Simulation summary

DFT (PBE) gives a nanosheet of SbNbS4 a lattice constant a of 3.629 Å, a lattice constant b of 6.549 Å, a mean distance to the nearest neighbour of 2.506 Å, a height between the outermost atoms of 2.888 Å and a mean distance from Nb to its 6 nearest neighbours of 2.493 Å.